Within ωB97M-V//ωB97X-D3(BJ), the gas-phase ion-pair formation e⁻ + SiH3CH2SiH2Me → SiH3CH2SiHCH3⁺ (rearranged) + H⁻ + e⁻ (parent molecule: 1,3-disilabutane) (remark: not checked against measurements) is found to have a thermochemical threshold E_th(0 K) of 9.33 eV. Within DFT (PBEsol), wurtzite Al₀.₆₇Sc₀.₃₃N alloyed with Ga at 8.33% of the cation sites ((0001) film, +1% biaxial strain, one Al₂₈Sc₁₆Ga₄N₄₈ SQS, lowest-barrier unconstrained switching path found, 48 f.u.) (remark: not checked against measurements) is found to have a ferroelectric switching barrier of 56.3 meV per formula unit. Within r2SCAN+rVV10, one Ru atom on a perfect, vacancy-free 1T-SnS₂ ML sheet (freestanding) (relaxed adsorption geometry) is found to have a Bader effective charge of Ru, positive for electron loss of 0.37 e, a Hirshfeld magnetic moment of Ru of 0.00 Bohr magnetons, a N↑ − N↓ of 0 Bohr magnetons, a d_min(Ru–S) of 2.21 Å and a d_min(Ru–Sn) of 2.47 Å. the reaction Ru(dmbd)(CO)3* + O* → Ru(CO)3* + CH3C(CH2)C(CH2)(CH3)O* on Ru(0001) precovered with 7.5 O per nm² (1.59 nm² cell, dmbd: 2,3-dimethylbutadiene) was studied in r2SCAN+rVV10//rev-vdW-DF2 (remark: the same calculation in rev-vdW-DF2 missed its lab check on clean surfaces' barriers; an adsorbed state may be short-lived; the barrier may be too high, as the path starts above the reactants' lowest state; only an estimate, as no saddle converged), where its reaction barrier referenced to the separately adsorbed reactants equals 2.68 eV.